Calculated properties

## AlWO4 [C2/m, #12]
r2SCAN+U results
D_calc: 7.67 g/cm³
energy above the convex hull of competing phases: -18 meV/atom
expt.: density 7.69 g/cm³ (single crystal)

## kyanite (Al2SiO5)
DFT (r2SCAN) results
D_calc: 3.67 g/cm³
energy above the convex hull of competing phases: -6 meV/atom
cohesive energy of the solid: 6.45 eV atom⁻¹
expt.: density 3.59 g/cm³ (kyanite, given as specific gravity)

## Ba2Sr3Rh2Pd2Ge4H5F [Imm2]
DFT-PBEsol results
D_calc: 6.00 g/cm³
N(EF): 0.22 per eV per atom

## ZnGa2SnAs4 [I-42m, #121]
DFT (r2SCAN) results
D_calc: 5.39 g/cm³
energy above the convex hull of competing phases: 5 meV/atom
cohesive energy of the solid: 3.07 eV atom⁻¹

## NdAsO4 (neodymium(III) arsenate) [P2_1/c, #14]
r2SCAN+rVV10 results
D_calc: 5.96 g/cm³
energy above the convex hull of competing phases: 14 meV/atom

## CsAu2Cd2 [I4/mmm, #139]
r2SCAN+rVV10 results
D_calc: 9.24 g/cm³
energy above the convex hull of competing phases: 43 meV/atom
cohesive energy of the solid: 2.40 eV atom⁻¹
N(EF): 0.32 per eV per atom

## Cu2TiTe3 [C222_1, #20]
r2SCAN+rVV10 results
D_calc: 5.86 g/cm³
cohesive energy of the solid: 3.80 eV atom⁻¹

## Ba15O14 [P-3m1]
optB86b-vdW results
D_calc: 5.91 g/cm³
energy above the convex hull of competing phases: 9 meV/atom
N(EF): 0.13 per eV per atom